Calculated properties

formula	space group	case	method	remark	result
α-cristobalite SiO2(101) with 4.9 single silanols per nm²	-	band of the bend of OH bonded to B (mixed with the Si-O stretch of O bonded to B and Si; B-O stretch of O bonded to B and Si; the higher in wavenumber of 2 such; one mode per cell) at the reacting site before the step B-O-H* + HfCl4 → B-O-HfCl3* + HCl (earlier: BCl3 binds at O-H and loses Cl as HCl, then H2O replaces the grafted group's Cl with OH, releasing HCl (twice)), 1.6 nm² cell	PBEsol	such values missed their lab check in r2SCAN+rVV10	ν̃_harm 1071 1/cm
Ru(0001) with no preadsorbed species	-	band of the W-F stretch of F bonded to Ru and W (the higher in wavenumber of 2 such; one mode per cell) at the reacting site after the step WF6 → WF5* + F*, 1.0 nm² per periodic cell	PBEsol	such values missed their lab check in r2SCAN+rVV10; the product may have lower forms	ν̃_harm 424 1/cm
amorphous HfO2 with 6.7 OH per nm²	-	band of the bend of OH bonded to two Hf (mixed with the Hf-O stretch of OH bonded to two Hf; the 5th highest in wavenumber of 5 such; 5 modes per cell) at the reacting site after the step O-H* + O-HfCl3* → (O)2HfCl2* + HCl (earlier: HfCl4 binds at O-H and loses Cl as HCl), 1.2 nm² cell	rev-vdW-DF2	such values missed their lab check in r2SCAN+rVV10; one small patch, and a learned potential made the glass; the product may have lower forms	harmonic vibrational frequency (intensity-weighted average) 584 1/cm
Ir(111) with no preadsorbed species	-	band of the bend of CH bonded to two C, Ir and Ru (mixed with the C-C stretch of CH bonded to two C and Ru; wag of CH2 bonded to C and Ir; the highest in wavenumber of 3 such; one mode per cell) at the reacting site after the step Ru(EtCp)2 → C14H17Ru* + H* (Ru(EtCp)2 dissociates at a C-H bond of an ethyl's CH3), 1.0 nm² per periodic cell	rev-vdW-DF2	such values missed their lab check in r2SCAN+rVV10; the product may have lower forms	ν̃_harm 1136 1/cm
wurtzite gallium mononitride	No. 186	P–F complex (P(N)–F(i)), charge +1, Cs symmetry, local vibrational mode: the 3rd highest of 4, an asymmetric Ga-P-Ga stretch, in a phonon gap	RPBE at r2SCAN's lattice	its lab check passed, but had no case like this	ν_harm 461 1/cm
otherwise hydrogen-terminated Si(110) surface	-	band of the antisymmetric deformation of SiH3 bonded to Si (2 modes per cell) at the reacting site after the step Si2H6(g) → Si2H5* + H* (at two bonded surface atoms (bare Si and bare Ge)), 1.3 nm² per periodic cell	r2SCAN+rVV10	the product may have lower forms	harmonic vibrational frequency (intensity-weighted average) 945 1/cm; harmonic frequency ω of the deuterated analog (D for H) 677 1/cm
4H-SiC	P63mc	Mg on Si's site next to Ti on Si's site, 4H polytype, charge -2, C1 symmetry, local vibrational mode: the highest of 5, mostly of atoms other than the defect's Mg	HSE06 at r2SCAN's lattice	may lie within the host's longitudinal optical band	ν_harm 975 1/cm
Rh(111) with no preadsorbed species	-	band of the symmetric Mo-O stretch of O bonded to Mo and Rh (one mode per cell) at the reacting site before the step MoO2Cl* → MoO2* + Cl* (earlier: MoO2Cl2 dissociates at its bond to Cl), 1.0 nm² per periodic cell	rev-vdW-DF2	such values missed their lab check in r2SCAN+rVV10	ν̃_harm 799 1/cm
otherwise H-covered Ge(110)	-	band of the antisymmetric Ge-B stretch of BH2 bonded to two Ge (mixed with the motion of the slab's own bonds; one mode per cell) at the reacting site after the step B2H6(g) → BH3* + BH3(g) (at two bonded surface atoms (bare Ge and bare Ge)), 1.4 nm² cell	rev-vdW-DF2	the product may have lower forms	ν̃_harm 266 1/cm
hydroxyl-terminated α-Al2O3(0001) (15.3 μ-OH/nm²)	-	band of the bend of OH bonded to two Al (the 5th highest in wavenumber of 7 such; 2 modes per cell) at the reacting site before the step O-H* + (O)2MoF4* → (O)3MoF3* + HF (earlier: MoF6 binds at O-H and loses F as HF, then the grafted group loses F as HF to another O-H), 1.4 nm² per periodic cell	r2SCAN+rVV10	such values missed their lab check in r2SCAN+rVV10; less sure, as it couples to atoms that were held	harmonic vibrational frequency (intensity-weighted average) 798 1/cm
zinc-blende indium monophosphide	No. 216	Cd–Si complex (Cd(In)–Si(In)), charge 0, Cs symmetry, local vibrational mode: the 6th highest of 8 found about its light atoms, in a phonon gap	r2SCAN	its lab check passed, but had no case like this; further local modes may be missing	ν_harm 210 1/cm; wavenumber ν̃ in the harmonic approximation (Si-30 replacing Si-28 on the defect's Si site) 208 1/cm
zinc-blende ZnS(110), with one H2S for each top Zn, a third of them split into SH and H	-	band of the wag of SH2 bonded to Zn (the highest in wavenumber of 3 such; one mode per cell) at the reacting site after the step S-H* + MoO2Cl2 → S-MoO2Cl* + HCl, 1.2 nm² cell	r2SCAN+rVV10	the product may have lower forms	ν̃_harm 611 1/cm; harmonic frequency ω of the deuterated analog (D for H) 444 1/cm
amorphous Si3N4 with surface NH2 (4.3 nm⁻²) and NH (4.3 nm⁻²)	-	band of the Si-N stretch of NH2 bonded to Si (mixed with the motion of the slab's own bonds; the higher in wavenumber of 2 such; 2 modes per cell) at the reacting site after the step N-H* + SiMe3(NMe2) → N-SiMe3* + HNMe2, 1.2 nm² per periodic cell	PBEsol	such values missed their lab check in r2SCAN+rVV10; one small patch, and a learned potential made the glass; the product may have lower forms	harmonic vibrational frequency (intensity-weighted average) 835 1/cm
amorphous InGaZnO4 surface carrying 6.9 × 10¹⁴ OH/cm²	-	band of the W-F stretch of F bonded to W (the 2nd highest in wavenumber of 3 such; one mode per cell) at the reacting site before the step O-WF5* + H2O → O-WF4(OH)* + HF (earlier: WF6 binds at O-H and loses F as HF), 1.2 nm² per periodic cell	PBEsol	such values missed their lab check in r2SCAN+rVV10; one small patch, and a learned potential made the glass	ν̃_harm 611 1/cm